Q: What does r2SCAN+rVV10 give for Pt(MeCp)Me3 adsorbed on bare Rh(111) (molecularly adsorbed at 1.01 per nm²) (remark: partly dissociated, with a bond stretched by over 18%)?
A: The slab deformation energy is 0.56 eV, the energy cost of distorting the adsorbate from its free geometry to its adsorbed geometry is 4.86 eV, the adsorbate-slab interaction energy, excluding deformation energies is -7.87 eV and the ΔE<sub>c</sub>,nl on adsorption (nonlocal dispersion term) is -1.22 eV.

Q: What does r2SCAN+rVV10 give for SeEt2 adsorbed on α-cristobalite SiO2(101) with 4.9 single silanols per nm² (coverage 0.61 per nm², intact)?
A: The slab deformation energy is 0.11 eV, the energy cost of distorting the adsorbate from its free geometry to its adsorbed geometry is 0.02 eV, the adsorbate-slab interaction energy, excluding deformation energies is -0.87 eV and the ΔE<sub>c</sub>,nl on adsorption (nonlocal dispersion term) is -0.29 eV.

Task: estimate the r2SCAN+rVV10 result for HBr adsorbed on AlN(0001), with NH2 on three in four of the top Al atoms and NH3 on the rest (coverage 1.00 per nm², intact) (remark: the slab has an unscreened polarization field; at best metastable, as a reacted form is lower in r2SCAN+rVV10).
Answer: slab deformation energy 0.00 eV, energy cost of distorting the adsorbate from its free geometry to its adsorbed geometry 0.00 eV, adsorbate-slab interaction energy, excluding deformation energies -0.22 eV, ΔE<sub>c</sub>,nl on adsorption (nonlocal dispersion term) -0.11 eV, zero-point vibrational energy difference upon adsorption 0.03 eV and highest harmonic wavenumber of the adsorbate 2570 1/cm

Task: estimate the r2SCAN+rVV10 result for GaMe2Cl adsorbed on hydroxylated α-Al2O3(0001), with 15.3 bridging OH per nm² (molecularly adsorbed at 0.73 per nm²).
Answer: slab deformation energy 0.41 eV, energy cost of distorting the adsorbate from its free geometry to its adsorbed geometry 0.69 eV, adsorbate-slab interaction energy, excluding deformation energies -2.61 eV and ΔE<sub>c</sub>,nl on adsorption (nonlocal dispersion term) -0.41 eV